DFT-PBEsol gives the band of the O-H stretch of hydrogen-bonded OH bonded to Mo (one mode per cell) at the reacting site after the step O-MoOCl3* + H2O → O-MoOCl2(OH)* + HCl (earlier: MoOCl4 binds at O-H and loses Cl as HCl) on OH-terminated α-cristobalite SiO2(101) with 4.9 single Si-OH groups per nm² (1.6 nm² per periodic cell) (remark: the product may have lower forms) an avg. bond length (stretching bonds) of 1.022 Å.

DFT-PBEsol gives the band of the symmetric Si-Cl stretch of Cl bonded to Si (mixed with the Si-Si stretch of Si bonded to three Cl and Si; the higher in wavenumber of 2 such; one mode per cell) at the reacting site after the step SiCl4(g) → SiCl3* + Cl* (at two bonded surface atoms (bare Si and bare Si)) on Si(110) surface with all other sites capped by H (1.3 nm² per periodic cell) (remark: the product may have lower forms) an avg. bond length (stretching bonds) of 2.054 Å.

r²SCAN+rVV10 predicts that the band of the O-H stretch of hydrogen-bonded OH bonded to two Hf (one mode per cell) at the reacting site after the step O-H* + O-MoO2Cl* → (O)2MoO2* + HCl (earlier: MoO2Cl2 binds at O-H and loses Cl as HCl) on hydroxylated monoclinic HfO2(001), with 7.6 bridging OH per nm² (1.1 nm² cell) (remark: the product may have lower forms) has an avg. bond length (stretching bonds) of 1.002 Å, a Cartesian force constant of the bonded pair projected onto the bond axis of 31.6 eV/Å² and a d_HB(H···O) of 1.69 Å.

rev-vdW-DF2 gives the band of the Hf-N stretch of NH2 bonded to Hf (one mode per cell) at the reacting site before the step N-Hf(NH2)(NEtMe)2* + NH3 → N-Hf(NH2)2(NEtMe)* + HNEtMe (earlier: Hf(NEtMe)4 binds at N-H and loses NEtMe as HNEtMe, then NH3 replaces the grafted group's NEtMe with NH2, releasing HNEtMe) on β-Si3N4(0001) with 6.0 NH2/nm² and 6.0 NH/nm² (1.5 nm² per periodic cell) an avg. bond length (stretching bonds) of 2.111 Å.

r²SCAN+rVV10 gives the band of the symmetric C-H stretch of CH3 bonded to Al (one mode per cell) at the reacting site before the step O-AlMe(OiPr)* + H2O → O-Al(OH)(OiPr)* + CH4 (earlier: AlMe2(OiPr) monomer binds at O-H and loses Me as CH4) on amorphous InGaZnO4 with 6.9 OH per nm² (1.2 nm² cell) (remark: one small patch, and a learned potential made the glass) an avg. bond length (stretching bonds) of 1.095 Å and a Cartesian force constant of the bonded pair projected onto the bond axis of 29.8 eV/Å².

r²SCAN+rVV10 predicts that the band of the symmetric N-C stretch of CH3 bonded to N (one mode per cell) at the reacting site before the step NMe2* → MeN=CH2* + H* (earlier: NMe2 is adsorbed alone) on clean Mo(110) (1.1 nm² per periodic cell) has an avg. bond length (stretching bonds) of 1.470 Å and a Cartesian force constant of the bonded pair projected onto the bond axis of 17.6 eV/Å².

DFT-PBEsol gives the band of the C-H stretch of CH3 bonded to N (the 2nd highest in wavenumber of 4 such; 4 modes per cell) at the reacting site after the step Ti(NMe2)4 → Ti(NMe2)3* + NMe2* on clean Ru(0001) (1.0 nm² per periodic cell) (remark: the product may have lower forms) an avg. bond length (stretching bonds) of 1.113 Å.

rev-vdW-DF2 predicts that the band of the O-H stretch of OH bonded to Hf and La (one mode per cell) at the reacting site after the step O-H* + O-HfCl3* → (O)2HfCl2* + HCl (earlier: HfCl4 binds at O-H and loses Cl as HCl) on hydroxyl-terminated hexagonal La2O3(0001) with a surface OH density of 10.0 nm⁻² (1.2 nm² per periodic cell) (remark: one of several forms of this termination; the product may have lower forms) has an avg. bond length (stretching bonds) of 0.973 Å.